DFT results

KBa₂BiO₅ in #71, sulfur substituting for oxygen (next to 1 Bi), 1 in 20; MACE-MPA-0 (machine-learned potential); substitution energy: 1.83 eV
Zn₂GeSiP₄ in #82, tin substituting for silicon, 1 in 4; r2SCAN; substitution energy: 0.78 eV
Pd₂In₃ in #164, nickel substituting for indium (6-fold site), 1 in 18; MACE-MPA-0 (machine-learned potential); substitution energy: 1.31 eV
TiRuAl₅ in #123, hafnium substituting for titanium, 1 in 4; r²SCAN+SOC; substitution energy: -0.13 eV
HgIn₂PbCl₄ in #12, cadmium substituting for indium, 1 in 6; OFR2 (remark: doubtful: it includes the strain energy of another functional's geometry); substitution energy: 0.50 eV
CsCl-type RhIn in #221, manganese substituting for rhodium, 1 in 16; r2SCAN; substitution energy: 2.23 eV
CrSnO2 in P63/mmc, Bi substituting for Sn, 1 in 8; rev-vdW-DF2 (remark: doubtful: it includes the strain energy of another functional's geometry); substitution energy: 0.73 eV
HfTiGe in #157, tantalum substituting for hafnium, 1 in 9; MS-PBEl (remark: doubtful: it includes the strain energy of another functional's geometry); substitution energy: 0.54 eV
Sr₃GaSb₃ in #14, zinc substituting for gallium (site 1 of 2), 1 in 8; HSE06 (remark: doubtful: it includes the strain energy of another functional's geometry); substitution energy: 0.27 eV
chalcopyrite CuBSe₂, tin substituting for copper, 1 in 8; MACE-MPA-0+D3(BJ) (machine-learned potential); substitution energy: 1.62 eV
Ag₂GeSiTe₄ in #42, gallium substituting for germanium, 1 in 4; r²SCAN+D3(BJ); substitution energy: -0.43 eV
Ba₂LaTaO₆ in #148, hafnium substituting for lanthanum, 1 in 4; r²SCAN+rVV10 (remark: doubtful: it includes the strain energy of another functional's geometry); substitution energy: 0.81 eV
TaMoN in #129, gold substituting for molybdenum, 1 in 8; rev-vdW-DF2 (remark: doubtful: it includes the strain energy of another functional's geometry); substitution energy: 2.20 eV
La₃BiO₆ in #148, bromine substituting for oxygen (site 2 of 2), 1 in 24; MACE-MPA-0 (machine-learned potential); substitution energy: 2.13 eV
ordered In₀.₂Ga₀.₈N in #44, arsenic substituting for nitrogen (next to 2 Ga and 2 In), 1 in 15; MACE-MPA-0 (machine-learned potential); substitution energy: 2.43 eV
Nb3Se4 in P63/m, Lu substituting for Nb, 1 in 12; PBEsol; substitution energy: -1.25 eV